Calculated properties

Calculations on B on Hf's site in monoclinic HfO2 [P21/c] (charge 0, spin 1/2, about C1 symmetry, nucleus: Hf with 7 O at 2.03 to 2.23 Å, 2.23 Å from the atom with the most spin) with PBEsol on HSE06 geometries yield a net spin within the atom's Voronoi cell of -0.004 electrons.